| formula | space group | system | method | result |
|---|---|---|---|---|
| TiPdTe$_{4}$ | P$\bar{3}$m1 | keeping the PtPdTe$_{4}$ lattice | WC | spin polarization near E$_{F}$ 48.32 %; largest local spin magnetic moment μ$_{spin}$ 0.311 Bohr magnetons |
| HfAgPtZn | I$\bar{4}$m2 | - | r2SCAN meta-GGA | basal-plane ρλ 12.09 10⁻¹⁶ Ω m²; ρ$_{0λ}$ along c 12.26 10⁻¹⁶ Ω m² |